HSE06 run on Fr5CuO2Te (P4/mmm, #123), biaxially strained by -3% in the (110) plane, cell otherwise fixed finished: calculated band gap = 1.6 eV
PET-MAD-S 1.6 (machine-learned potential) run on ZrAl3-type Pd3In (I4/mmm, #139) (remark: without LO-TO splitting) finished: top optical phonon = 196 cm-1
r²SCAN run on MgScInSi (Pmmm, #47) finished: energy of formation = -0.3 eV/atom
PBEsol run on BaAu2SnS2Se2 (C2, #5) finished: energy of formation = -0.7 eV/atom
PBEsol run on SrAlInSnO6 (R3, #146) finished: elastic constant C44 = 58.27 GPa, highest zone-centre vibration of the computed cell = 661.7 cm⁻¹, energy of mixing from SrIn2SnO6 and SrAl2SnO6 in the R3 structure = -0.485 meV/atom, Poisson's ratio (Hill average) = 0.305, longitudinal speed of sound in a polycrystal = 6.276 km/s, transverse speed of sound in a polycrystal = 3.326 km/s
SCAN0 run on RbYSe2 (R3m), on the lattice of KYSe2 finished: calculated smallest direct gap = 4.746 eV
r²SCAN run on In2Ga2AlP5 (Imm2) finished: lowest optical phonon at the zone centre (negative if imaginary) = 63.09 cm⁻¹, mean lattice thermal conductivity at 300 K = 26.54 W/(m K), mean lattice thermal conductivity at 300 K with a single isotope of each element = 26.88 W/(m K)
HSE06 run on Rb2YScSe3S (Pm) finished: calculated band gap = 2.6 eV
HSE06 run on Rb2TeO3 (P321) finished: calculated smallest direct gap = 4.971 eV
r²SCAN run on Ru3Al5 (P4mm, #99) finished: volume = 15 Å³/atom
MACE-MPA-0 (machine-learned potential) run on ordered Ge0.25Si0.75 (R-3m, #166) finished: volume = 21 Å³/atom
mBEEF run on Ag2TeS (Cmc21) finished: calculated band gap = 0.0 eV
r²SCAN run on Sr2CaPbTe4 (P2/m, #10), uniaxial strain ∥ [001]: +1% (remark: without LO-TO splitting) finished: top optical phonon = 173 cm-1
PBEsol run on Zr3Nb5Pd2 (Amm2) finished: volume = 18 Å³/atom
SevenNet-l3i5 (machine-learned potential) run on ordered Mg0.2Zn0.8Se0.4Te0.6 (I-4m2, #119), uniaxial strain ∥ [001]: +2.4% finished: volume = 28 Å³/atom
SCAN run on NaK2I3 (I4/mmm, #139) (remark: doubtful: it includes the strain energy of another functional's geometry) finished: energy of formation = -1.7 eV/atom